CuNbRh (I4mm); PET-OMat-S (machine-learned potential); lowest optical phonon at the zone centre (negative if imaginary) 154.2 cm⁻¹
Be2Zn2TeSe3 (Pm); DFT-PBEsol; lowest optical phonon at the zone centre (negative if imaginary) 51.49 cm⁻¹; mean electronic relative permittivity 7.147; long-wavelength refractive index (mean over directions) 2.674